| Compound | System | Functional | Remark | Result |
|---|---|---|---|---|
| Mo substituting for Al at the coincidence interface of NiAl(110) with N-terminated wurtzite AlN(000-1) | one solute atom per 0.93 nm², matched at 8:11 surface cells, rotated by 12.4°, AlN strained by 3.7% and -2.7% | RPBE | not checked against measurements; an idealized interface, with no sites tried inside the AlN | segregation energy from a substitutional site in bulk NiAl (negative if bound) (most stable site) -0.45 eV |
| substitutional Cu on Ni sites at the NiAl(110)/3C-SiC(111) interface (Si-terminated SiC) | 1.16 nm² of interface per solute atom, surface cell ratio 10:14, relative rotation 10.9°, residual SiC strain 1.4% / -0.6% | DFT (PBEsol) | not checked against measurements; an idealized interface, with no sites tried inside the SiC | segregation energy from a substitutional site in bulk NiAl (negative if bound) (most stable site) -0.22 eV |
| W at an Al site of the [-111] Σ7 (321) symmetric tilt grain boundary in NiAl with the CsCl structure | Al substitutional site, 2.1 Å off the boundary plane, 1 solute/0.92 nm² | r2SCAN meta-GGA | not checked against measurements | segregation energy from a substitutional site in bulk NiAl (negative if bound) -0.11 eV |
| titanium substituting for aluminum at the coincidence interface of NiAl(110) with two graphene layers | interfacial area of 1.04 nm² per solute, 9:20 surface-cell matching, rotated 30°, strains of 0.8% and -1.2% applied to the graphene | rev-vdW-DF2 | not checked against measurements; an idealized interface, with no sites tried inside the graphene | segregation energy from a substitutional site in bulk NiAl (negative if bound) (most stable site) -0.17 eV |